| formula | space group | case | theory | remark | result |
|---|---|---|---|---|---|
| rhombohedral BiPt2Y2Sb | R3m, No. 160 | - | DFT (PBEsol) | - | theoretical energy gap between occupied and unoccupied states 0.000 eV |
| hexagonal ordered Ge1.5Si1.5N4 | P-6, No. 174 | substitutional O impurity at the N site (next to 2 Ge and 1 Si), site fraction 1/16 | DFT (PBEsol) | - | substitutional energy -0.03 eV |
| ZrSSe | - | 2D form | DFT (PBE) | - | ionisation energy 5.84 eV |
| tetragonal PdIrGe | P4/nmm, No. 129 | (100)-oriented surface, film thickness 7.7 Å | DFT (PBEsol) | - | average nearest-neighbor distance 2.468 angstrom; slab thickness between the outermost nuclei 5.944 angstrom; minimum atomic pair distance r_min 2.442 angstrom |
| GeSi4C | Imm2 | neutral C vacancy, 30-atom cell, from the pure elements | DFT-LDA | - | energy of formation -0.17 eV |
| cubic NbAg3S4 | P-43m, No. 215 | - | DFT (PBEsol) | - | static relative permittivity 5.6 |
| monoclinic NiCoRu | P2_1/m, No. 11 | (010)-oriented surface, film thickness 6.4 Å | DFT (PBEsol) | - | average nearest-neighbor distance 2.405 angstrom; slab thickness between the outermost nuclei 4.963 angstrom; minimum atomic pair distance r_min 2.378 angstrom |
| orthorhombic RuCo3Nb2Ti2 | Fmmm, No. 69 | - | DFT (PBE) | doubtful: it includes the strain energy of another functional's geometry | E_mix (ref. TiNbRu2 and TiNbCo2, both P4/mmm) 0.812 meV/atom |